crystal & symmetry & system & method & remark & result \\
\hline
4H-SiC & P63mc & O on C's site next to Sc on Si's site, 4H polytype, charge 0, spin 1/2, on the hexagonal site of C and the quasi-cubic site of Si, about C1 symmetry, nucleus: Si with 4 C at 1.83 to 1.90 Å, 3.06 Å from the atom with the most spin & HSE06 & - & net spin on the atom (in its Voronoi cell) 0.011 electrons; net s spin on the atom (in its PAW sphere) 0.002 electrons; net p spin on the atom (in its PAW sphere) 0.001 electrons; net d spin on the atom (in its PAW sphere) 0.001 electrons \\
HfZrO4 & Pc & N on O's site next to Y on Zr's site, polar orthorhombic phase, Hf and Zr in alternate (001) planes, charge +1, spin 1/2, on the O site with 2 Hf and 1 Zr at a mean 2.11 Å, about C1 symmetry, nucleus: Y with 7 O at 2.15 to 3.02 Å and 1 N at 2.62 Å, part of the defect, 2.62 Å from the atom with the most spin & r2SCAN on HSE06 geometries & the isotropic part lacks core polarization & isotropic ⁸⁹Y hyperfine coupling a -16.2 MHz; axial ⁸⁹Y hyperfine coupling b (A∥ = a + 2b) -3.15 MHz \\
amorphous In2O3 & - & O atom (bonded to 4 In; 2.84 Å from the defect) at interstitial H (charge -1; as a hydroxyl; nearest metals In at 2.5 Å, In at 2.6 Å, In at 2.7 Å, In at 2.8 Å and In at 2.9 Å) & HSE06 on r2SCAN geometries & such values missed their lab check; a learned potential made the glass; it may ionize in a larger cell; metals trap two of the electrons, and in HSE06 such forms are almost never as stable as charge +1; includes a lasting rearrangement of the glass & quadrupole coupling C_Q of ¹⁷O -3.08 MHz \\
Zr substituting for Si near the interface of orthorhombic-phase Hf$_{0.5}$Zr$_{0.5}$O$_{2}$(100) on amorphous SiO$_{2}$ & - & a-SiO$_{2}$ side, 1.1 Å from interface 1, site with 4 O nearest neighbors & HSE06 & one site in one model; a metastable level; this method missed its lab check; includes rebonding & vertical level above valence band of orthorhombic Hf0.5Zr0.5O2 (charge +1 to 0) 3.13 eV; relaxation energy after the vertical transition (charge +1 to 0) 2.40 eV; mass-weighted displacement ΔQ between the charge states (+1/0) 9.3 amu^½ Å \\
Ni on the Pt site with a neighbouring Se vacancy in a free-standing 1T-PtSe$_{2}$ monolayer & - & - & rev-vdW-DF2 & depends on the cell's size; not checked against measurements & formation energy when neutral (from fcc Ni, fcc Pt and solid Se) 2.09 eV \\
Zn$_{2}$SiO$_{4}$ glass & - & reaction Si-O + NH3 → Si-NH2 + H-O of one molecule with one Si-O bond, one typical bond, r(Si–O) = 1.63 Å, CN(attacked Si) = 4 O, CN(leaving O) = 1 Si + 2 Zn, θ at O = 124°, 129° relative to the bond & transition-state theory on r2SCAN+rVV10 & not checked against measurements; a learned potential made the glass; other bonds change too; may be several orders of magnitude too high; the search is unsure in glasses with a metal; includes the molecule's move from another atom, where it may react more easily; the attacked bond doesn't fully break; no tunnelling or back reaction & log10 of the rate constant in s⁻¹ (once the molecule is beside the bond, 25 °C) -13.8 \\
TaC & Fm-3m & free-standing 1.27 nm diameter [110] nanowire, 36 atoms per repeat, as Ta18C18 & RPBE on rescaled r2SCAN geometries & this method missed its lab check on elements' work functions & work function 4.46 eV \\
non-polar orthorhombic (Pbcn) HfO2 with Si on 3.12% of the cation sites and Ti on 3.12% of the cation sites & - & stress-free, one quasi-random Hf30SiTiO64 cell & LDA & not checked against measurements & energy relative to the polar Pca21 phase 83.1 meV per formula unit \\
oxidative addition Ru(CH$_{2}$CHCHCH$_{2}$)(CO)$_{2}$(g) + CH$_{3}$CH$_{2}$I(g) → Ru(CH$_{2}$CHCHCH$_{2}$)(C$_{2}$H$_{5}$)I(CO)$_{2}$(g) & - & - & PBE0-D3(BJ)//ωB97X-D3(BJ) & the same calculation in ωB97M-V missed its lab check on activation energies; backside and radical paths weren't searched & activation enthalpy at 298 K (from separated reactants, singlet path) 50.8 kJ/mol \\
bare silicon (001) surface with a 2×1 reconstruction & - & band of the antisymmetric N-H stretch of NH2 bonded to Ge (one mode per cell) at the reacting site after the step NH3(g) → NH2* + H* (at neighbouring atoms of two dimers in one row (bare Ge and bare Ge)), cell area 2.4 nm² & PBEsol & the product may have lower forms & mean length of the stretching bonds 1.025 Å \\
Ge & - & defect pair of a Bi substitutional and a C substitutional ($\mathrm{Bi_{Ge}}$–$\mathrm{C_{Ge}}$), at the measured lattice, charge +1, atom: Bi with 1 C at 2.39 Å and 3 Ge at 2.73 Å, part of the defect & r2SCAN ΔSCF & such values missed their lab check, which had only other elements; one k-point can split like atoms by about 0.3 eV; the frozen core may make Bi's shifts too large; less sure, as charge may have moved towards the hole & core-level Bi 4f binding-energy shift (relative to Bi on Ge's site at charge +1) 0.21 eV; final-state (screening) part of the Bi 4f shift (relative to Bi on Ge's site at charge +1) -0.01 eV \\
ScN & Fm-3m & in shear on (001) along [110], other stresses relaxed & r2SCAN & past the first instability in r2SCAN & strain energy (at 21% shear strain) 254.1 meV/atom; strain energy (at 24.5% shear strain) 329.7 meV/atom; strain energy (at 28% shear strain) 405.3 meV/atom; strain energy (at 31.5% shear strain) 477.2 meV/atom \\
InGaZnO$_{4}$ & P2/m & Tc incorporated on the Ga sublattice, Ga and Zn ordered in rows, charge +1, spin 3/2, about Cs symmetry, nucleus: Tc with 5 O at 1.89 to 2.09 Å, part of the defect and with the most spin & PBEsol on HSE06 geometries & not checked against measurements & quadrupole coupling eQVzz/h of ⁹⁹Tc -51.1 MHz \\
α-quartz SiO$_{2}$ & P3$_{2}$21 & defect pair of a Sn dopant on a Si site and a Na interstitial ($\mathrm{Sn_{Si}}$–$\mathrm{Na_{i}}$), charge 0, spin 1/2, about C1 symmetry, nucleus: Sn with 4 O at 1.99 to 2.05 Å, part of the defect and with the most spin & HSE06 & - & net spin on the atom (in its Voronoi cell) 0.499 electrons; net s spin on the atom (in its PAW sphere) 0.297 electrons; net p spin on the atom (in its PAW sphere) 0.111 electrons; net d spin on the atom (in its PAW sphere) 0.029 electrons; net f spin on the atom (in its PAW sphere) 0.003 electrons \\
diamond (C) & - & defect pair of a N substitutional and a N substitutional ($\mathrm{N_{C}}$–$\mathrm{N_{C}}$), charge +1, spin 1/2, about D3d symmetry, nucleus: C with 4 C at 1.53 to 1.54 Å, 2.37 Å from the atom with the most spin, mean of 6 alike & PBEsol on HSE06 geometries & - & isotropic ¹³C hyperfine coupling a 12.2 MHz; axial ¹³C hyperfine coupling b (A∥ = a + 2b) 2.24 MHz; net spin on the atom (in its Voronoi cell) 0.017 electrons \\
single Br atom inserted into amorphous TiSi & - & in one cell, at the highest saddle of the easiest endless path, with nearby atoms Ti 2.42, Ti 2.52, Ti 2.55, Si 2.56, Ti 2.56, Si 2.77, Ti 2.77 Å away, without zero-point energy & PBEsol on rescaled r2SCAN geometries & not checked against measurements; an unconverged hop may be higher; the chain of hops may not join up in DFT; for H in metallic glasses such barriers are mostly above the measured ones; a learned potential made the glass & activation energy of permeation (per atom, from Br2 gas) 2.54 eV \\